Computed values

B2 CoAl (space group Pm-3m) (+1% biaxial strain in the (001) plane) was studied in CHGNet 0.3.0 (machine-learned potential), where its lowest optical phonon at the zone centre (negative if imaginary) equals 207.7 cm⁻¹. Within Tersoff (force field), wurtzite SiGe (space group #186) is found to have a shear modulus (Hill average) of 56.95 GPa, a Young's modulus (Hill average) of 140.1 GPa and an energy relative to the P-3m1 structure of -0.76 meV/atom. alpha-tin (space group #227) was studied in DFT-PBE, where its Vickers hardness (empirical estimate) equals 3.175 GPa, its longitudinal speed of sound in a polycrystal equals 3.462 km/s, its transverse speed of sound in a polycrystal equals 1.974 km/s and its elastic Debye temperature equals 196.8 K. In the lab, Sn (Fd-3m) shows a Debye temperature of 210 K (gray). In the lab, Sn (I41/amd) shows a Vickers hardness of 7 kgf/mm², or 0.069 GPa (microhardness), a longitudinal speed of sound of 3380 m/s (293 K) and a transverse speed of sound of 1670 m/s (298 K, rolled). monoclinic Ti4Pt3CoSi8 (space group #6) was studied in DFT-r2SCAN, where its formation energy equals -0.48 eV/atom. Within DFT-PBEsol, trigonal Hf2As2S (space group #164) is found to have a formation energy of -0.78 eV/atom. tetragonal YSc4N5 (space group #87) was studied in DFT-r2SCAN, where its lowest optical phonon at the zone centre (negative if imaginary) equals 194.5 cm⁻¹. Within r2SCAN+D3(BJ), TaPtTe4 (space group P2/m) is found to have a lattice constant a of 6.164 Å, a lattice constant b of 3.878 Å, a lattice constant c of 6.905 Å, a density of 8.919 g/cm³, a mean distance to the nearest neighbour of 2.729 Å and a β of the conventional cell of 90.65 °. Within DFT-PBE, In4NPAs2 (space group Pm) (Pm order with 46% unlike pairs) is found to have a lattice constant a of 6.787 Å, a lattice constant b of 4.106 Å, a lattice constant c of 7.169 Å, a density of 5.438 g/cm³ and a mean distance to the nearest neighbour of 2.417 Å. CuMn2BiSe4 (space group Cm) (+2% uniaxial strain along [010], other dimensions held) was studied in DFT-PBEsol, where its hole mass (harmonic mean over directions) equals 1.257 m_e, its largest spin moment on one atom equals 3.906 μB, its energy relative to the unstrained cell equals 2.003 meV/atom and its uniaxial stress, positive in tension equals 1.402 GPa. Within DFT-PBE, rhombohedral zinc silicon nitride (space group #160) is found to have an electron effective mass of 0.23 m_e. tetragonal AgAuCo2In8 (space group #89) was studied in PET-OMat-S (machine-learned potential), where its lowest optical phonon at the zone centre (negative if imaginary) equals 35.18 cm⁻¹. Within DFT-PBE, monoclinic TiV2NbO8 (space group #12) (-0.5% biaxial strain in the (010) plane) is found to have a density of states within about 0.4 eV of the Fermi level of 0.486 states/eV per atom, a spin polarisation near the Fermi level of 92.51 %, a largest spin moment on one atom of 1.087 μB, an energy relative to the unstrained cell of 0.648 meV/atom and a mean in-plane stress, positive in tension of -1.802 GPa. cubic MgCNi3 (space group #221) was studied in DFT (LDA), where its formation energy equals -0.12 eV/atom. Within DFT-PBE, trigonal SnZnO2 (space group #156) is found to have a volume of 16.6 Å³/atom. A freestanding sheet of tin monosulfide (on the lattice of SnSe) was studied in DFT-PBE (remark: without LO-TO splitting), where its highest zone-center phonon equals 301 cm-1. orthorhombic MnFeNi2 (space group #65) (+2.4% biaxial strain in the (100) plane) was studied in DFT-PBEsol, where its lattice constant a equals 4.880 Å, its lattice constant b equals 7.255 Å, its lattice constant c equals 2.531 Å, its density equals 8.458 g/cm³, its mean distance to the nearest neighbour equals 2.440 Å and its shortest distance from Mn to its first shell of neighbours equals 2.440 Å. Within Stillinger-Weber (force field), trigonal Zn2SeTe (space group #156) (+2% uniaxial strain along [0001]) is found to have a lowest optical phonon at the zone centre (negative if imaginary) of 75.82 cm⁻¹. Within PBE+U, CaHfV2O8 (space group I-4m2) is found to have a formation energy of -3.01 eV/atom. Within PBE0@PBE, monoclinic In2GeSnO7 (space group #8) is found to have a computed band gap of 3.82 eV. trigonal HgCd3S2Se2 (space group #156) (+2% biaxial strain in the (0001) plane, other dimensions held) was studied in DFT-HSE06, where its computed smallest direct gap equals 0.825 eV. Within HSE06@PBE, tetragonal CsInClBr (space group #99) is found to have a computed band gap of 3.39 eV. Within DFT-PBE, LuAl3O6 (space group R-3) is found to have a density of 5.955 g/cm³, a mean distance to the nearest neighbour of 1.914 Å, a lattice constant a of 5.001 Å, a lattice constant c of 27.18 Å and a mean distance from the Lu site to its 6 nearest neighbours of 2.167 Å. A freestanding sheet of GeSnS2Se2 was studied in DFT (LDA), where its hole mass (harmonic mean over directions) equals 0.434 m_e. rock-salt barium telluride (space group #225) (+2.4% uniaxial strain along [001]) was studied in DFT-r2SCAN, where its computed band gap equals 1.97 eV.